| Formula | Space group | Functional | Lowest optical phonon at the zone centre (negative if imaginary) [cm⁻¹] |
|---|---|---|---|
| V2PdNi3 | P4/mmm | HSE06 | 86.68 |
| Ge3 Pb1 | No. 156 | PET-OMAD-S (machine-learned potential) | 13.82 |